Simulation summary

(100)-oriented MgHfZn surface [P4/nmm], 9.6 Å film | optB88-vdW (remark: doubtful: it includes the strain energy of another functional's geometry) | E_surf: 1.36 J/m²
(001)-oriented AlSiP3 surface [Pnma], 12.1 Å film | DFT-LDA | calculated lowest direct band-gap energy E_dir: 0.597 eV
Ir7In [Fm-3m], neutral Ir vacancy (next to 2 In and 10 Ir), 32-atom cell, Ir-rich | LAK (remark: doubtful: it includes the strain energy of another functional's geometry) | E_f: 0.92 eV
U2AsN2 [P-3m1], (11-20) surface, 3.8 Å film | MACE-MPA-0 (machine-learned potential) | E_surf: 1.16 J/m²
TaGeTe4 [Cmc21], free-standing 2D crystal, 1 layer | HSE06+D3(BJ) (remark: doubtful: it includes the strain energy of another functional's geometry) | formation energy: -0.06 eV per atom
CaIrO3 (calcium iridate) [Pnma] | r2SCAN-L | DOS within ~0.4 eV of E_F: 0.611 states/eV per atom
(100)-oriented BaGa surface [I4/mmm], 14.6 Å film | DFT-LDA (remark: doubtful: it includes the strain energy of another functional's geometry) | E_surf: 0.81 J/m²
Hf5C4N [C2/m] | GAM | DOS within ~0.2 eV of E_F: 0.160 states/eV per atom
Ca2Ag3AuSi2S8 [P2] | PET-OMAD-S (machine-learned potential) | volume per atom: 20.7 Å3/atom
Sc2AsTe [P63/mmc] | hybrid DFT (HSE06) (remark: doubtful: it includes the strain energy of another functional's geometry) | formation energy: -1.55 eV per atom
SrMg11Pt [C2/m] | vdW-DF-C09 | DOS within ~0.4 eV of E_F: 0.486 states/eV per atom
In3Ga2N5 [Imm2], V_Ga[0] center, 30-atom cell | hybrid DFT (HSE06) | average outward displacement of the defect's nearest neighbors: 0.317 Å | max. displacement of host atoms: 0.411 Å
MgV2P2O10 [C2/m] | r2SCAN+rVV10 | maximum spin magnetic moment on a single atom: 0.787 Bohr magnetons
Gd2Si2O7 (gadolinium pyrosilicate) [P21/c] | SOGGA | maximum spin magnetic moment on a single atom: 6.786 Bohr magnetons
Hf2PdNi3Al2 [P3m1] | r2SCAN+rVV10 | formation energy: -0.68 eV per atom
Sc4PdZnAl2 [R-3m], neutral Sc-on-Zn antisite, 32-atom cell | r2SCAN-L | DOS within ~0.4 eV of E_F: 0.812 states/eV per atom
FePt2 [P63/mmc], (10-10) surface, 14.9 Å film | hybrid DFT (HSE06) | calculated bandgap energy: 0.00 eV
YIr2GaSi [P4/nmm], (100) surface, 6.1 Å film | r2SCAN+SOC | E_surf: 1.78 J/m²
(100)-oriented Hf4Rh3Zn surface [I4/mmm], 11.6 Å film | hybrid DFT (HSE06) | DOS within ~0.2 eV of E_F: 0.424 states/eV per atom
Ca2RuSi2 [C2/m] | TASK | DOS within ~0.2 eV of E_F: 0.442 states/eV per atom
wurtzite-derived beryllium silicon nitride, Sb_Be center, 1 in 8 | MVS (remark: doubtful: differences from other cells or methods may come from unequal k-meshes, smearings or other settings) | maximum spin magnetic moment on a single atom: 0.241 Bohr magnetons
delafossite cuprous aluminate [R-3m], Sb_Cu center, 1 in 13 | SevenNet-l3i5 (machine-learned potential) | ΔE_sub: 1.02 eV
InAlPSb [P21/m] | DFT (PBEsol) | volume per atom: 22.1 Å3/atom
ErPb15S16 [Im-3m] | DFT (PBEsol) | unit-cell parameter a: 11.78 Å